When the P-4m2 phase of Si₃Ge with gallium substituted for 0.694% of its silicon atoms (2.5×10²⁰ dopants per cm³) (ordered alloy, periodic neutral dopants, site beside 2 Si and 2 Ge, undoped r2SCAN lattice, site symmetry mm2, no SOC) is calculated with TASK on r2SCAN geometries (remark: the same calculation in HSE06 missed its lab check; another form is close in energy, and other methods may prefer it), the optical effective mass of the holes is 0.291 m_e and the unscreened plasma energy is 1.09 eV.